bare Ta(110) slab, surface Ta atom (bonded to H and 10 Ta, and to C and Pt of the adsorbate; level with the adsorbate-free surface's top heavy atom) beside reacted Pt(MeCp)Me3 (split into C8H13Pt (on Ta) and CH3 (on Ta)), coverage 0.81 per nm² by r2SCAN+rVV10 (remark: other products may be lower) → bond length d(Ta-H) 2.13 Å, smallest bonded Ta–Ta distance 2.77 Å, maximum Ta–Ta bond length 3.39 Å, interatomic distance of the Ta-C bond (substrate to adsorbate) 2.46 Å, interatomic distance of the Ta-Pt bond (substrate to adsorbate) 2.65 Å
gaseous SnMe3(OSiH3), name: trimethyl(siloxo)tin by G0W0@ωB97X-D3(BJ)//ωB97X-D3(BJ) (remark: not checked against measurements) → ionisation energy of occupied level 8, counted from the highest, degenerate levels grouped 15.7 eV, ionisation energy of occupied level 9, counted from the highest, degenerate levels grouped 17.7 eV, ionisation energy of occupied level 10, counted from the highest, degenerate levels grouped 22.3 eV, ionisation energy of occupied level 11, counted from the highest, degenerate levels grouped 22.7 eV, ionisation energy of occupied level 12, counted from the highest, degenerate levels grouped 29.1 eV
aqueous OH⁻ attack on the Si-H bond of Si(SiH3)F2-H, a cluster model of silicon, in the presence of N(CH3)4⁺, 3 further explicit waters, etchant at 1 mol/L, its parts already together, associative path by r2SCAN-D4/SMD//B3LYP-D4 (remark: this method missed its lab check; no saddle was found, so a constrained structure stands in for it) → activation free energy ΔG‡ from the isolated reactants to TS1 at 25 °C (H transfer with formation of the Si-O bond) 28.7 kJ mol⁻¹
H migration along the Σ9 (114)[1-10] symmetrical tilt grain boundary in fcc Rh by DFT-PBEsol (remark: the same calculation in r2SCAN missed its lab check) → Q ∥ [1-10] (incl. any defect formation) 0.21 eV, Q ∥ [22-1] (incl. any defect formation) 0.71 eV, minimum activation energy over directions, referenced to bulk diffusion -0.28 eV, activation energy of the triple product sδD_gb minus that of bulk diffusion (easiest direction) -0.47 eV
2H-MoTe2 (P63/mmc) with W on 4.17% of the Mo sites (5.4×10²⁰ cm⁻³), bulk layered crystal, periodic array of neutral dopants, at the undoped r2SCAN+rVV10 lattice by r2SCAN+rVV10 (remark: not checked against measurements) → average linear lattice strain if the cell were allowed to relax 0.000 %, (c − c₀)/c₀ expected on cell optimisation -0.002 %, relative linear expansion perpendicular to c expected on cell optimization 0.001 %, (Δa/a)/N_dopant 0.00 Å³, calculated change in E_g due only to the lattice strain from the dopants 0.000 eV
amorphous In-Ga oxide (In:Ga = 1:5), H atom (neighbours Ga at 1.62 Å (which has 3 O), Ga at 1.80 Å (4 O); nearest O at 2.56 and 2.76 Å) at an O vacancy holding one H (charge -1; as H on metal; the missing O was bonded to 3 Ga; nearest metals Ga at 1.8 Å, Ga at 1.8 Å, Ga at 2.6 Å, Ga at 3.4 Å and Ga at 3.5 Å) by DFT-r2SCAN (remark: such values missed their lab check, which had only other elements; a learned potential made the glass; metals trap two of the electrons, and in HSE06 such forms are almost never as stable as charge +1; includes a lasting rearrangement of the glass) → ²H quadrupolar coupling constant (C_Q) 0.100 MHz, electric field gradient asymmetry parameter 0.03
h-boron nitride (#194), O_{N}-Si_{B} complex, at the measured lattice, charge +1, spin 1/2, about Cs symmetry, nucleus: Si with 2 N at 1.68 Å and 1 O at 1.75 Å, part of the defect and with the most spin by r2SCAN on HSE06 geometries → atomic spin population (Voronoi partitioning) 0.583 electrons
amorphous mixed oxide of indium, gallium and zinc in the atomic proportions 3:2:1, In atom (with a share of the trapped electrons; neighbours O at 2.16, 2.18, 2.22, 2.33 and 2.50 Å; nearest metal In at 2.90 Å; 1.94 Å from the defect) at an O vacancy (charge 0; the missing O was bonded to 3 In; nearest metals In at 1.9 Å, In at 1.9 Å, In at 2.5 Å, In at 3.0 Å and Ga at 3.4 Å) by LAK on r2SCAN geometries (remark: such values missed their lab check, which had only other elements; a learned potential made the glass) → C_Q (e²qQ/h) of ¹¹⁵In -223 MHz, electric field gradient asymmetry parameter 0.58
4H-silicon carbide (#186), pair made of substitutional vanadium on the Si site and a F interstitial, 4H polytype, charge 0, on the Si site with 4 C at 1.89 to 1.90 Å, atom: V with 1 F at 1.90 Å and 4 C at 1.94 to 1.99 Å, part of the defect by r2SCAN ΔSCF (remark: such values missed their lab check, which had only other elements) → core-level V 2p binding-energy shift relative to vanadium (V, not a vacancy) on Si's site at charge +1 -0.30 eV, initial-state term of the V 2p core-level shift with respect to vanadium (V, not a vacancy) on an Si site at charge +1 -0.22 eV, screening (final-state) component of the V 2p binding-energy shift vs. vanadium (V) substituting on the Si site, charge +1 -0.08 eV
TiN(001)/a-Al2O3/TiN(001) stack with 5.2 extra O atoms per nm², added N atom (bonded to 1 Ti at 1.77 Å and 2 Al at 1.83 to 1.92 Å; 1.9 Å into the amorphous Al2O3 from the electrode's outer plane) at N on O's site (1.9 Å into the amorphous Al2O3 from the electrode's outer plane) in a stack by PBEsol ΔSCF on r2SCAN geometries (remark: atoms' shifts narrowly missed their lab check; one small model of the interface; the stack has a lower, rebuilt form) → N 1s core-electron binding energy (CEBE) from the Fermi level, with one-line calibration to experiment 395.48 eV, N 1s binding energy shift with respect to the average peak position within the electrode without the defect -2.02 eV, ΔE_init(N 1s) relative to the mean binding energy inside the electrode of the defect-free cell -2.45 eV, N 1s BE shift due to core-hole screening, relative to the mean line inside the electrode with the defect absent 0.43 eV
Mo3Si (Pm-3n), Sb migration by the interstitial mechanism by PBEsol on r2SCAN geometries (remark: not checked against measurements) → migration energy for three-dimensional diffusion 3.08 eV, solution energy at the highest saddle point, relative to bulk Sb 10.67 eV, energy of the true interstitial relative to the lowest-energy configuration, in which it occupies a host site 1.92 eV, direct interstitial hopping barrier (no intermediate substitutional configuration) 1.16 eV
rebonded SB-stepped Si(001)-2×1 surface (otherwise bare), reaction CH3* + H* → CH4(g) (recombinative desorption) at the two atoms of the upper terrace's last dimer (Si-CH3 and Si-H), 4.73 nm² cell by transition-state theory on r2SCAN+rVV10 (remark: this method missed its lab check on barriers; the steps were kept buckled, though a level form with spins is lower in some methods) → log10 of the rate constant in s⁻¹ at 400 °C -7.2, log10 of the rate constant in s⁻¹ at 600 °C -2.5, log10 of the rate constant in s⁻¹ at 800 °C 0.5, log10 of the rate constant in s⁻¹ at 1000 °C 2.6
zircon (ZrSiO4), Al_{Si}-H_{i} complex, in its lowest form at each charge by DFT-HSE06 (remark: the pair may not be bound; not checked against measurements) → thermodynamic transition level ε(0/-2) relative to the valence band maximum at a hydrostatic volumetric strain of -1.5% 5.262 eV, thermodynamic transition level ε(0/-2) relative to the valence band maximum at a hydrostatic volumetric strain of +1.5% 5.189 eV, ε(0/-2) − E_VBM at -2% biaxial (001) strain 5.195 eV, ε(0/-2) − E_VBM at +2% biaxial (001) strain 5.239 eV, thermodynamic transition level (0/-2) relative to the valence band maximum, uniaxial stress along [100] giving -1% strain, energetically preferred orientation 5.230 eV, thermodynamic transition level (0/-2) relative to the valence band maximum, uniaxial stress along [100] giving +1% strain, energetically preferred orientation 5.242 eV
InGaZnO4 (P2/m), Li on Zn's site next to interstitial F, with its cations ordered, net spin 4 μB at charge +2 and 3 μB at charge +1 by HISS + one-dimensional multiphonon theory with HSE06 coupling (remark: the same atoms are lower as another defect; from an extrapolated curve; other routes probably dominate; such values missed their lab check badly, and real capture can be far faster) → direct NMP electron capture cross section, 300 K, charge state +2 2.4e-23 cm²
indium zinc oxide (amorphous, 1 In per 5 Zn), Zn atom (bonded to 4 O; 2.59 Å from the defect) at interstitial H (charge -1; as a hydroxyl; nearest metals Zn at 2.4 Å, Zn at 2.4 Å, Zn at 2.6 Å, Zn at 2.8 Å and In at 2.9 Å) by HSE06 on r2SCAN geometries (remark: such values missed their lab check; a learned potential made the glass; it may ionize in a larger cell; metals trap two of the electrons, and in HSE06 such forms are almost never as stable as charge +1) → ⁶⁷Zn quadrupolar coupling constant C_Q 25.2 MHz
amorphous Ta2O5 with 4.7 OH groups/nm², surface Ta atom (bonded to 5 O, and to N of the adsorbate; 3.7 Å below the adsorbate-free surface's top heavy atom) beside intact adsorbed pyridine, coverage 0.79 per nm² by PBEsol ΔSCF on r2SCAN+rVV10 geometries (remark: its lab check passed, but had no case like this; one small patch, and a learned potential made the glass; the surface is metastable, as it has a lower form; less sure for a transition metal in a compound) → ΔBE(Ta 4f7/2) vs. the substrate peak -0.27 eV